First-principles data

At the PBEsol+D3(BJ) level, the (010) surface of MgCd2Se3 (Imm2) (19.2 Å film) shows a computed direct gap Eg,dir of 1.369 eV. At the r2SCAN meta-GGA level, oxygen at the nitrogen position (site 4 of 4) in Hf5TiN6 (P2/m) (1 in 12) shows a lattice constant a of 5.503 angstrom, a lattice parameter b of 3.178 angstrom, a cell length c of 7.760 angstrom, an average distance from the dopant site to its 6 nearest neighbors of 2.334 angstrom and a volumetric strain based on volume per atom of 0.160 %. According to HSE06 hybrid DFT, a (010) slab of σ-Ni2P2O7 (P2_1/c) (14.7 Å film) (remark: not the ground state) has an E_surf of 0.6 J m⁻². According to MS1, a (001) slab of Ta3Al2C (P4_132) (7.0 Å film) has a work function of 4.0 eV. At the HSE06 hybrid DFT level, copper at the zinc position in AgZnBi (C2/m) (1 in 8) shows a ΔE_sub of 0.1 eV. At the DFT (PBEsol) level, a neutral Si vacancy (next to 2 Si, 2 Ti and 2 V) in TiTa2VSi8 (C2) (36-atom cell, from the pure elements) shows a formation energy of -0.5 eV. At the DFT (PBEsol) level, antimony at the selenium position in Pb2SeTe (R3m) (1 in 7) shows a ΔE_sub of 1.5 eV. At the HSE06 hybrid DFT level, a (001) slab of Fe8Sn (I4/mmm) (3.6 Å film) shows a density of states within about 0.2 eV of the Fermi energy of 0.229 states/eV per atom, a spin polarization around the Fermi energy of -14.44 % and a max. atomic spin moment ms of 3.194 μ_B. According to r2SCAN meta-GGA, a (110) slab of La4Ir2Rh (C2/m) (12.2 Å film) has a density of states within about 0.2 eV of the Fermi energy of 0.673 states/eV per atom. At the HSE06 hybrid DFT level, the (010) surface of BaCF (C2/m) (4.3 Å film) shows a computed direct gap Eg,dir of 4.235 eV. According to WC, tantalum at the niobium position in NbSi (P2_13) (1 in 16) has a density of states within about 0.4 eV of the Fermi energy of 0.508 states/eV per atom. At the r2SCAN+D3(BJ) level, bismuth at the molybdenum position (site 2 of 2) in ZrMo2ReS8 (Pmm2) (1 in 4) shows a density of states within about 0.4 eV of the Fermi energy of 0.366 states/eV per atom. According to r2SCAN meta-GGA, a (10-10) slab of IrZnGa (P-62m) (14.4 Å film) has a work function of 4.6 eV. At the rev-vdW-DF2 level, a (001) slab of MgSnSi2O6 (C2/c) (10.3 Å film) (remark: doubtful: it includes the strain energy of another functional's geometry) shows an E_surf of 0.8 J m⁻². According to rMGGAC, a (100) slab of WCrB (Pnma) (8.8 Å film) has a density of states within about 0.2 eV of the Fermi energy of 0.639 states/eV per atom. According to HSE06+D3, a sheet of AsS2 (C2) (1 layer) has a mean nearest-neighbor separation of 2.173 angstrom, a height difference Δz between the highest and lowest atoms of 2.719 angstrom, a lattice constant a of 4.289 angstrom and a lattice parameter b of 14.04 angstrom. At the TM level, Zr2Sn3S7Se3 (Cm) (remark: doubtful: it includes the strain energy of another functional's geometry) shows a ΔHf of -0.9 eV/atom. According to DFT-LDA, a nanosheet of ZrSnS3Se (Pmn2_1) (1 layer) (remark: doubtful) has a work function of 6.4 eV. According to DFT-LDA, a (001) slab of CsKO (C2/m) (13.5 Å film) has an electron affinity χ of 1.6 eV. According to DFT (PBEsol), magnesium at the copper position in Cu2GeS3 (Imm2) (1 in 10) has a ΔE_sub of -1.4 eV. According to rev-vdW-DF2, TiSn2TaSe3S5 (Pm) has a ΔHf of -0.8 eV/atom. According to SOGGA, HfZr5Cu10 (I4/mmm) (remark: doubtful: it includes the strain energy of another functional's geometry) has a ΔHf of -0.1 eV/atom. According to r2SCAN+rVV10, a neutral vacancy on the titanium sublattice (next to 1 C, 2 N and 3 O) in Ti6CN2O3 (P-1) (36-atom cell, from the pure elements) has a formation energy of 1.8 eV. At the MACE-MPA-0 (machine-learned potential) level, W substituting for Ti in Sc3Ti2TaN6 (C2/m) (1 in 6) shows a ΔE_sub of 3.0 eV.